r2SCAN, quasi-harmonic to first order gives CoNi2Ti [Amm2, #38] an α_V/3 at 300 K (r2SCAN) of 10.2 ppm/K, a r²SCAN mean coefficient of linear thermal expansion (CLTE) between 300 and 1000 K of 10.9 ppm/K, an average Grüneisen parameter at 300 K (r2SCAN) of 1.81 and an α_V B_T (300 K, r²SCAN) of 6.02 MPa/K.